Compound  Symmetry  Method  Result
trigonal SrH2S2  P-3m1  r²SCAN+D3(BJ)  effective mass of electrons 0.62 m_0
orthorhombic InGa2P2As  Pmm2  DFT-PBEsol  computed width of the largest electronic gap close to EF 0.690 eV; computed electronic gap between occupied and empty levels 0.690 eV
monoclinic CrSb3Se6S2  C2/m  r²SCAN+rVV10  computed band-gap energy 0.00 eV
rhombohedral LaFe  R-3m  WC  total magnetic moment per atom 0.60 Bohr magnetons per atom